Computed values

DFT-r2SCAN run on cubic BN (F-43m) with S on 3.12% of the N sites (2.7×10²¹ cm⁻³), periodic array of neutral dopants, at the undoped r2SCAN lattice, no spin-orbit coupling (remark: not checked against measurements) finished: dopant-induced shift of the lowest CBM sublevel = -0.299 eV, spectral weight carried by the lowest level arising from the conduction-band-edge splitting = 33 %, energy shift on doping of the second-lowest component of the split conduction band minimum = -0.217 eV, spectral weight of the second-lowest level of the split conduction band edge = 66 %
PBE0-D4//rev-vdW-DF2 run on gaseous MgC18H40N2Si2 in the saturated vapor over solid Mg2(C9H20NSi)4 (C9H20NSi has SMILES C[Si](C)(C)[N-]C1CCCCC1), molecular crystal, space group P-1, 1 formula unit per primitive cell (remark: the same calculation in rev-vdW-DF2 missed its lab check on differences between like compounds; melting and decomposition are ignored; this method overstates metal-organics' vapor pressures, on average over tenfold; a very soft mode may overstate the entropy and pressure) finished: molar fraction at a saturation vapour pressure of 1 Torr = 0.40
r2SCAN ΔSCF run on a-In-Ga-O (cation ratio In:Ga = 1:1), In atom (with a share of the trapped electrons; neighbours O at 2.11, 2.14, 2.28, 2.29 and 2.47 Å; nearest metal Ga at 2.69 Å; 2.0 Å from the defect) at an O vacancy holding one H (charge -1; as H on metal; the missing O was bonded to 3 In and 1 Ga; nearest metals Ga at 1.7 Å, In at 2.0 Å, In at 2.4 Å, In at 2.7 Å and In at 2.9 Å) (remark: not checked against measurements; a learned potential made the glass; the structure isn't a minimum in HSE06; it may ionize in a larger cell; metals trap two of the electrons, and in HSE06 such forms are almost never as stable as charge +1; without the cell's charged background, about 0.2 eV higher per unit of positive charge) finished: In 3d chemical shift in binding energy, referenced to the average of all In sites in the defect-free film = -0.88 eV
DFT-r2SCAN run on diamond cubic Si (space group Fd-3m), Sb on Si's site next to interstitial F, net spin 0 μB at charge +2 and 1 μB at charge +1 (remark: one charge is never the lowest (negative U); the pair isn't bound at some charges) finished: generalised configuration coordinate offset ΔQ between the +2 and +1 charge states = 1.37 amu^½ Å, largest shift in atomic position between the relaxed +2 and +1 charge states = 0.15 Å
ωB97M-V//ωB97X-D3(BJ) run on gas-phase dissociative ionization e⁻ + Pd(OH)(dmap) → Pd(OH) + dmap⁺ (rearranged) + 2 e⁻, dmap: 1-dimethylamino-2-propoxo (remark: not checked against measurements) finished: thermochemical reaction threshold ΔE(0 K) = 7.27 eV
r2SCAN+rVV10 run on Mg3CdTe4 (space group P-43m, No. 215), ruthenium interstitial defect (Ru_{i}), ordered alloy finished: nearest-neighbor Ru-Te distance (charge state +2) = 2.94 Å, nearest-neighbor Ru-Te distance (charge state +1) = 2.82 Å, nearest-neighbor Ru-Mg distance (charge state 0) = 2.76 Å, nearest-neighbor Ru-Te distance (charge state -1) = 2.70 Å
r2SCAN+rVV10//rev-vdW-DF2 run on surface reaction Si3H8(ads) → SiH3SiHSiH3(ads) + H(ads) on Ni/Si-terminated NiSi(111) initially covered with PF3 at 2.6 per nm², periodic surface cell of 1.16 square nanometres (remark: the same calculation in rev-vdW-DF2 missed its lab check on clean surfaces' barriers; any barrier to entering the layer is left out) finished: saddle-point energy with respect to the gaseous reactant = -0.44 eV
rev-vdW-DF2 run on reaction Hf(NH2)CpCl3* → Hf(HCl)Cp(NH)Cl2* on Hf/N-terminated HfN(100) (remark: this method missed its lab check; the path's real top is probably higher; probably too high; only an estimate, as no saddle converged) finished: activation barrier relative to the adsorbed reactant = 2.54 eV
r2SCAN+rVV10 run on a shorted capacitor of wurtzite AlN (0001) on Pt(111) and under Ti-ended TiN(111), 8 cation planes thick, fcc Pt and rock-salt TiN strained to fit the film, abrupt single-domain model, polarized toward the top interface, at the interface that the polarization points away from (remark: not checked against measurements; an electrode reconstructed) finished: interfacial N–Pt contact density (N in the film, Pt in the electrode) = 12.0 per nm², length of the shortest contact between nitrogen in the film and platinum in the electrode = 2.17 Å, average N(film)–Pt(electrode) contact distance = 2.17 Å, interfacial Al–Pt contact density (Al in the film, Pt in the electrode) = 28.0 per nm², length of the shortest contact between aluminum in the film and platinum in the electrode = 2.76 Å, average Al(film)–Pt(electrode) contact distance = 3.00 Å
r2SCAN+rVV10//rev-vdW-DF2 run on reaction Ru(chd)(CO)3* → Ru(CO)3* + chd* on Al-terminated RuAl(100) precovered with 22.3 Ru per nm², 1.61 nm² cell, chd: 1,3-cyclohexadiene (remark: the same calculation in rev-vdW-DF2 missed its lab check on clean surfaces' barriers; the surface itself rearranges; may include the slab's own magnetism; the layer rearranges into a higher form than its reference, and a lower one may exist; an adsorbate's ring lies on the surface, and has nearly left its metal; it may split as it lands; the barrier may be too high, as the path starts above the reactants' lowest state; the program warned about an electronic state; the search may have missed a lower arrangement of the layer) finished: activation barrier relative to the adsorbed reactant = 0.35 eV
HSE06+D3(BJ) run on S vacancy near the interface between amorphous SiO2 and monolayer MoS2, SiO2 on top, 1.5 Å into monolayer MoS2 from interface 1, site bonded to 3 Mo (remark: one site in one model; one charge is only metastable; this method missed its lab check) finished: vertical trap level above EV of monolayer MoS2 for charge +1 to 0 = 0.16 eV, E_rel (q: +1 → 0, after the vertical transition) = 0.22 eV, mass-weighted structural difference between the equilibrium geometries in charge states +1 and 0 = 2.4 amu^½ Å
ωB97X-D3(BJ) run on gas-phase reaction RuCp2 + Si(OH)(OSiH3)3 → RuCp(OH) + Si(OSiH3)3(cyclo[CHCHCHCHCH]), second reactant: a molecular model of a lone silanol; surface modeled: silica (remark: another of the model's groups binds in the highest saddle, which may lie too low) finished: ΔSTS (298 K, 1 bar, singlet, step 2 of 2, vs. separated reactants) = -233.6 J/(mol K), vibrational zero-point term in H(TS) − H(separated reactants) for elementary step 2 of 2 along the singlet route = 7.1 kJ/mol
transition-state theory on r2SCAN+rVV10 run on S/W(100) (single adatom) (remark: this method missed its lab check on barriers; the slab's magnetism may be an artefact) finished: adatom hop rate per path along the easy diffusion direction at 25 °C = 0.49 s⁻¹, adatom hop rate per path along the easy diffusion direction at 100 °C = 210 s⁻¹, adatom hop rate per path along the easy diffusion direction at 250 °C = 200000 s⁻¹, adatom hop rate per path along the easy diffusion direction at 400 °C = 9e+06 s⁻¹
r2SCAN molecular dynamics run on α-quartz SiO2(0001) with 9.7 geminal silanols per nm², after 6.3 exchanges per nm² of OH for F, one impact of a neutral 50 eV Ar atom, incident along the normal, aimed at a point 0.1 Å from the highest Si atom, on a line that passes 1.10 Å from F 0.1 Å above the top and 1.50 Å from O 0.4 Å below the top, slab at 0 K, at the moment of the greatest force on the projectile (remark: one trajectory, not a mean) finished: force F exerted on the projectile = 53.9 eV/Å, d(projectile–nearest Si) = 1.48 Å, instantaneous penetration depth of the projectile from the topmost host atom (negative above it) = -0.30 Å, kinetic energy (KE) of the impinging particle = 12.58 eV
r2SCAN + T-matrix and Boltzmann transport run on w-indium nitride, substitutional yttrium on the indium site (YIn), charge state 0, defect concentration 1×10²⁰ cm⁻³, orientational average (remark: this method missed its lab check) finished: κL (300 K, defect mass perturbation only) = 103 W m⁻¹ K⁻¹, κ_lat at 300 K with the defect modeled as a pure force-constant perturbation = 95.3 W m⁻¹ K⁻¹
DFT-r2SCAN run on amorphous phase of In-Ga-Zn-O with 1:3:6 cation stoichiometry, Ga atom (with a share of the trapped electrons; neighbours O at 1.90, 1.92 and 1.96 Å; nearest metal Zn at 2.43 Å; 3.41 Å from the defect) at interstitial H (charge -1; as a hydroxyl; nearest metals Ga at 2.5 Å, Zn at 2.5 Å, In at 3.0 Å, In at 3.0 Å and Ga at 3.0 Å) (remark: such values missed their lab check; a learned potential made the glass; it may ionize in a larger cell; metals trap two of the electrons, and in HSE06 such forms are almost never as stable as charge +1; the sign means little, as η is near 1) finished: ⁷¹Ga NMR quadrupolar coupling parameter C_Q = 17.6 MHz, EFG asymmetry parameter η = 0.89